| Formula | Space group | System | Method | Result |
|---|---|---|---|---|
| Hf2TeSeS8 | P-1, #2 | - | HSE06+D3(BJ) | orientationally averaged effective hole mass (harmonic average) 0.305 m0; VRH shear modulus G 30.16 GPa; E$_{Hill}$ 73.42 GPa; highest Γ-point phonon frequency of the simulation cell 346.0 cm-1; ν (Hill average) 0.217 |
| NaSrTeI | R3m | constrained to the NaCaTeI lattice | GGA-PBEsol | lowest optical phonon frequency at Γ (imaginary shown as negative) 68.33 cm-1 |
| BiInSb2S6 | R3m | - | r²SCAN+D3(BJ) | electron band mass 0.24 m0 |
| K$_2$LiAs | R3m | - | GGA-PBEsol | bulk modulus K 10 GPa |